r2SCAN gives NiK$_{6}$Si$_{2}$O$_{8}$ in P$\bar{1}$ a r2SCAN gap without the coupling of 1.93 eV.
r2SCAN+rVV10 predicts that ScNaCs$_{2}$Sb$_{2}$ in Ibam has a quadrupole coupling size (Na) of 2.03 MHz, a highest NQR line (Na) of 1.16 MHz, a field gradient Vzz (Sc) of -2.08 ×10²¹ V/m², a field gradient's asymmetry (Sc) of 0.40, a quadrupole coupling size (Sc) of 11.1 MHz and a highest NQR line (Sc) of 2.34 MHz.